DFT results

Compound & Theory & Remark & Result \\
\hline
Fm-3m TiC(100) on R-3m CuAlO2(11-20) & r2SCAN+rVV10 with HSE06 band edges & this method failed a lab check: a barrier's change between two metals on one substrate & n-type barrier height 2.34 eV; p-type barrier height 1.16 eV \\
C2/c SrGeO$_3$(11$\bar{1}$)/P4/nmm BiOF(001) interface & r2SCAN+rVV10 with HSE06 band edges & - & valence-band offset (SrGeO$_3$ minus BiOF) -0.604 eV; conduction-band offset (SrGeO$_3$ minus BiOF) 0.462 eV \\
Fd-3m YIr2(100) on I4/mmm Sr3Ti2O7(001) & r2SCAN+rVV10 & - & smallest cross-interface atomic separation 1.98 Å; potential step due to the interface dipole 2.33 eV \\
P6$_3$/mmc Mg(0001) on P$\bar{3}$m1 CaMg$_2$Bi$_2$(0001) & r2SCAN+rVV10 & - & smallest cross-interface atomic separation 2.96 Å; potential step due to the interface dipole 0.335 eV \\
Cmcm ZrSi(111) on Pmmn Cu$_3$Al(001) & r2SCAN+rVV10 & - & W$_{sep}$ 2.78 J m-2; smallest cross-interface atomic separation 2.20 Å; work function difference (ZrSi minus Cu$_3$Al) -0.604 eV \\
Pm-3m LaZn(110) on I4/mmm Ba2HfS4(001) & r2SCAN+rVV10 & this method failed a lab check: work of separation & W$_{sep}$ 0.902 J m-2 \\
Im$\bar{3}$m Na(100) on I4$_1$/amd MoB(001) & r2SCAN+rVV10 & - & W$_{sep}$ 0.999 J m-2; smallest cross-interface atomic separation 2.50 Å; work function difference (Na minus MoB) -1.98 eV \\
ZrSe$_2$/PtSTe van der Waals heterostructure & HSE06 with r2SCAN's spin-orbit shift & unreliable, as it has next to no gap & calculated bandgap of PtSTe 1.23 eV; calculated bandgap of ZrSe$_2$ 1.08 eV \\
Pnma TiSi(001) on P63/mmc Dy(0001) & r2SCAN+rVV10 & - & W$_{sep}$ 3.18 J m-2; smallest cross-interface atomic separation 2.91 Å; work function difference (TiSi minus Dy) 0.601 eV \\
Pnma YScO3(001) on Cmce BaB2Se6(001) & r2SCAN+rVV10 & - & W$_{sep}$ 0.320 J m-2; smallest cross-interface atomic separation 2.65 Å; potential step due to the interface dipole -1.01 eV \\
Pb$_3$Ti/a-ZrO$_2$ interface & r2SCAN with HSE06 band edges & a learned potential made the glass; doubtful & p-type barrier height 4.07 eV \\
BiOCl/SnS van der Waals heterostructure & r2SCAN+rVV10 with HSE06 band edges & this method failed a lab check: barrier for holes & valence-band offset (SnS minus BiOCl) 3.07 eV \\
CoPb/a-Al$_2$O$_3$ interface & r²SCAN & a learned potential made the glass; this method failed a lab check: effective work function on HfO₂ & WF_eff 4.18 eV \\
F$\bar{4}$3m InP(100) on Pmmm KAuO$_2$(010) & r2SCAN+rVV10 & - & W$_{sep}$ 0.605 J m-2; smallest cross-interface atomic separation 2.32 Å; potential step due to the interface dipole 3.09 eV \\
Sb(0001) on InTaO4(010) (wolframite structure) & r2SCAN+rVV10 & this method failed a lab check: a work of adhesion's change between two substrates & W$_{sep}$ 0.490 J m-2; work of adhesion (capped at twice the metal surface energy) 0.490 J m-2; contact angle 51.0 deg \\
ZrB$_2$/CdTe(110) stack & r²SCAN & - & interfacial energy per unit area (γ$_{int}$) 1.77 J m-2 \\